Computed values

We ran HSE on the (100) surface of YHfNi [P4/nmm] (13.3 Å film) and found that its density of states N(E) averaged over approximately EF ± 0.2 eV is 0.757 states/eV per atom. We ran HISS on TaTi2SnS8 [C2/m, No. 12] and found that its density of states N(E) averaged over approximately EF ± 0.4 eV is 0.245 states/eV per atom. We ran BEEF-vdW on a neutral vacant Sr site (Vac_Sr) in SrBiAsO5 [P-1, No. 2] (calculated in a cell of 32 atoms) (remark: doubtful) and found that its net spin magnetic moment per cell is 0.128 Bohr magnetons and its maximum site-projected spin moment is 0.019 Bohr magnetons. We ran r²SCAN+SOC on a neutral vacant Nb site (Vac_Nb) in TaNb2W5 [I4/mmm, No. 139] (calculated in a cell of 32 atoms) and found that its density of states N(E) averaged over approximately EF ± 0.4 eV is 0.602 states/eV per atom. When InAl3P4 [Pm, No. 6] is calculated with r²SCAN, the lattice constant a is 6.475 Å, the b is 3.936 Å and the c is 6.824 Å. We ran HSE on the (100) surface of Ta2WB2 [P4/mbm] (12.1 Å film) and found that its density of states N(E) averaged over approximately EF ± 0.2 eV is 0.320 states/eV per atom. When the Y2Sc2CSn2(001) surface [I4/mmm, No. 139] (15.5-Å-thick slab) is calculated with r²SCAN (remark: doubtful: the gap is so narrow that the bands may be crossed or inverted), the theoretical bandgap energy is 0.06 eV. When a sheet of Sn2TeSe6 [C2/m] (1 layer) is calculated with HSE06+D3, the average nearest-neighbor distance is 2.708 Å, the height difference Δz between the highest and lowest atoms is 3.251 Å, the lattice constant a is 3.845 Å and the b is 19.95 Å. When a film, in (100) orientation, of CrP2 (thickness of about 7 Å, with substitution of the outermost Cr by W) is calculated with r²SCAN, the density of states N(E) averaged over approximately EF ± 0.2 eV is 0.496 states/eV per atom. We ran HSE on the (11-20) surface of CoOsF6 [R-3] (7.8 Å film) and found that its ionisation energy is 8.02 eV. When the YNbSi(100) surface [I4/mmm, No. 139] (7.9-Å-thick slab) is calculated with BEEF-vdW, the workfunction is 3.71 eV. We ran GGA-PBEsol on Pt3Ag [P-6m2] and found that its density of states N(E) averaged over approximately EF ± 0.4 eV is 1.131 states/eV per atom. We ran SevenNet-l3i5 (machine-learned potential) on Ba2PdAu6Si [R-3m, No. 166] and found that its isotropic shear modulus μ (Hill approximation) is 14.97 GPa, its polycrystalline Young's modulus (Hill) is 41.86 GPa, its C11 is 90.58 GPa, its C12 is 55.14 GPa, its C13 is 59.59 GPa and its C33 is 84.02 GPa. We ran r²SCAN+D3(BJ)-ATM on a Bi substitutional on Mg (Bi_Mg) in chalcopyrite MgGeP2 (1 out of 10) and found that its theoretical width of the largest electronic gap close to EF is 0.539 eV and its theoretical E_gap (HOMO-LUMO) is 0.000 eV. Experiment gives undoped MgGeP2 (sphalerite, F-43m) a band gap of 2.0 eV. When the YNiSn(10-10) surface [P-62m, No. 189] (12.5-Å-thick slab) is calculated with r²SCAN, the density of states N(E) averaged over approximately EF ± 0.2 eV is 0.614 states/eV per atom. When SnPb5SeTe5 [Pm, No. 6] is calculated with r²SCAN, the heat of formation is -0.49 eV atom⁻¹. We ran HSE on a vanadium substitutional on Si in Cu2HgSiS2Se2 [C2, No. 5] (1 out of 4) and found that its theoretical width of the largest electronic gap close to EF is 1.129 eV, its theoretical E_gap (HOMO-LUMO) is 1.129 eV, its net spin magnetic moment per cell is 1 Bohr magnetons and its maximum site-projected spin moment is 1.169 Bohr magnetons. When Li2CaAg2P2 [R-3m, No. 166] is calculated with PET-OMat-S (machine-learned potential) (remark: without LO-TO splitting), the highest Γ-point phonon frequency is 383 cm-1. We ran SevenNet-0 (machine-learned potential) on Sc2ZrAl5 [I4/mmm, No. 139] and found that its volume is 18.5 Å³ per atom. We ran HSE12 on UCu2Ge2 [I4/mmm] and found that its total magnetic moment per atom is 0.56 μB/atom. Experiment gives it a saturation moment per atom of 0.176 μB. We ran GGA-PBEsol on Mn2FeGa [F-43m, No. 216] (remark: doubtful) and found that its lattice constant a is 5.670 Å, its density is 8.578 g/cm3, its average nearest-neighbor distance is 2.455 Å and its smallest interatomic separation is 2.455 Å. When the Sr2Ag6In(11-20) surface [P-3m1, No. 164] (12.3-Å-thick slab) is calculated with r²SCAN, the surface energy is 0.78 J/m^2. We ran r²SCAN on a neutral Sn-on-Pt antisite (site 2 of 5) in Pt12GaSn3 [P4/mmm] (32-atom cell) and found that its density of states N(E) averaged over approximately EF ± 0.4 eV is 0.463 states/eV per atom. When a neutral vacant Ga site (Vac_Ga) (next to 3 As and 1 Te) in Ga5As3Te3 [Pmm2, No. 25] (calculated in a cell of 66 atoms) is calculated with DFT-LDA, the density of states N(E) averaged over approximately EF ± 0.4 eV is 0.116 states/eV per atom. When a neutral Se-on-W antisite (Se_W) (next to 5 S and 1 Se) in Nb2W2S7Se [P1, No. 1] (calculated in a cell of 24 atoms) is calculated with r²SCAN+D3(BJ), the average outward displacement of the defect's nearest neighbors is 0.146 Å and the largest displacement of a host atom is 0.307 Å. We ran HSE on a Sn substitutional on Al (Sn_Al) (site 1 of 2) in Al4AsSb3 [I-42m, No. 121] (1 out of 16) and found that its theoretical width of the largest electronic gap close to EF is 1.030 eV and its theoretical E_gap (HOMO-LUMO) is 0.000 eV. We ran r²SCAN on TiFeCuAl [F-43m, No. 216] and found that its density of states N(E) averaged over approximately EF ± 0.4 eV is 0.775 states/eV per atom. When a neutral vacant Mo site (Vac_Mo) (next to 10 Mo and 4 Ta) in TaMo2 [P4/mmm, No. 123] (24-atom host supercell, Ta-rich regime) is calculated with r²SCAN, the defect formation enthalpy ΔHf is 3.51 eV. When the TiW2NbO8(100) surface [Cmmm, No. 65] (10.1-Å-thick slab) is calculated with GGA-PBEsol, the density of states N(E) averaged over approximately EF ± 0.2 eV is 0.337 states/eV per atom. We ran N12 on a Ta substitutional on Zn (Ta_Zn) in ZnTe [P6422, No. 181] (1 out of 12) (remark: doubtful) and found that its net spin magnetic moment per cell is 0.286 Bohr magnetons and its maximum site-projected spin moment is 0.135 Bohr magnetons. When the (010) surface of TaPt5 [C2/m] (7.8 Å film) is calculated with GGA-PBEsol, the workfunction is 5.29 eV. We ran r²SCAN+SOC on a La substitutional on Ti (La_Ti) in cubic Ti2C (1 out of 32) and found that its ΔE_sub is 2.93 eV.